Formula & Case & Method & Remark & Result \\
\hline
Hf$_{0.5}$Zr$_{0.5}$O$_{2}$ (Pca2₁) doped with Ge at 6.25% of the cation sublattice & (111) thin film under -2% epitaxial strain, equal biaxial, one Hf$_{15}$Zr$_{15}$Ge$_{2}$O$_{64}$ SQS supercell, single-domain, Cartesian 1 along the longest lattice vector of the polar cell, 3 along +P with fluorite as the zero of polarization & r²SCAN+rVV10 & not checked against measurements & C11 359 GPa; C22 393 GPa; C33 393 GPa; C23 134 GPa; C13 114 GPa; C12 142 GPa \\
HfO$_{2}$ (Pca2₁) doped with Ce at 25% of the cation sublattice & mechanically free, single Hf$_{24}$Ce$_{8}$O$_{64}$ SQS, monodomain, long axis as 1, polarization as 3, sign of P taken from the fluorite reference & PBEsol & not checked against measurements & C11 330 GPa; C22 379 GPa; C33 376 GPa; C23 146 GPa; C13 126 GPa; C12 145 GPa \\
wurtzite GaN containing 25 at.% neodymium relative to total cations & unstressed single-domain crystal, disorder represented by a single Ga$_{36}$Nd$_{12}$N$_{48}$ quasirandom cell & r²SCAN+rVV10 & not checked against measurements & C11 237 GPa; C12 119 GPa; C13 108 GPa; C33 258 GPa; C44 59 GPa \\
polar orthorhombic (Pca21) ZrO2 with Al on 6.25% of the cation sites and compensating vacancies on 1.56% of the O sites & (001) film at -1% biaxial strain, one quasi-random Zr30Al2O63 cell, single domain, axis 1 the long one and 3 along the polarization as counted from fluorite & LDA & not checked against measurements & C11 387 GPa; C22 403 GPa; C33 415 GPa; C23 148 GPa; C13 131 GPa; C12 171 GPa \\
Ca/Si co-substituted wurtzite Al$_{0.75}$Sc$_{0.25}$N with cation-site fractions of 2.08% Ca and 2.08% Si & unstressed single-domain crystal, disorder represented by a single Al$_{34}$Sc$_{12}$SiCaN$_{48}$ quasirandom cell & LDA & not checked against measurements & C11 318 GPa; C12 151 GPa; C13 135 GPa; C33 234 GPa; C44 98 GPa \\
wurtzite AlN with Zn on 25% of the cation sites and Si on 25% of the cation sites & stress-free, one quasi-random Al24Zn12Si12N48 cell, single domain & HSE06 & not checked against measurements & C11 375 GPa; C12 134 GPa; C13 107 GPa; C33 392 GPa; C44 108 GPa \\
wurtzite GaN with Sc on 25% of the cation sites & (0001) film at +1% biaxial strain, one quasi-random Ga36Sc12N48 cell, single domain & r²SCAN+rVV10 & not checked against measurements & C11 291 GPa; C12 133 GPa; C13 117 GPa; C33 248 GPa; C44 85 GPa \\
polar orthorhombic (Pca21) ZrO2 with Sc on 12.5% of the cation sites and Ta on 12.5% of the cation sites & stress-free, one quasi-random Zr24Sc4Ta4O64 cell, single domain, axis 1 the long one and 3 along the polarization as counted from fluorite & PBEsol & not checked against measurements & C11 347 GPa; C22 369 GPa; C33 359 GPa; C23 122 GPa; C13 102 GPa; C12 136 GPa \\
polar Pca2₁ HfO$_{2}$ with cation-site fractions of 6.25% Ba and 6.25% Mo & mechanically free, single Hf$_{28}$Ba$_{2}$Mo$_{2}$O$_{64}$ SQS, monodomain, long axis as 1, polarization as 3, sign of P taken from the fluorite reference & PBEsol & not checked against measurements & C11 256 GPa; C22 332 GPa; C33 334 GPa; C23 121 GPa; C13 84 GPa; C12 107 GPa \\
wurtzite GaN with Ca on 6.25% of the cation sites and compensating vacancies on 2.08% of the N sites & stress-free, one quasi-random Ga45Ca3N47 cell, single domain & PBEsol & not checked against measurements & C11 291 GPa; C12 113 GPa; C13 90 GPa; C33 314 GPa; C44 78 GPa \\
polar orthorhombic (Pca21) ZrO2 with Fe on 12.5% of the cation sites and compensating vacancies on 3.12% of the O sites & stress-free, one quasi-random Zr28Fe4O62 cell, single domain, axis 1 the long one and 3 along the polarization as counted from fluorite & LDA & not checked against measurements; the gap is narrow, which makes responses unsure & C11 313 GPa; C22 344 GPa; C33 346 GPa; C23 118 GPa; C13 99 GPa; C12 128 GPa \\
wurtzite AlN containing 8.33 at.% indium relative to total cations & (0001) film, biaxial strain ε = 0%, one Al$_{44}$In$_{4}$N$_{48}$ quasirandom cell, no domain walls & LDA & not checked against measurements & C11 376 GPa; C12 140 GPa; C13 111 GPa; C33 362 GPa; C44 107 GPa \\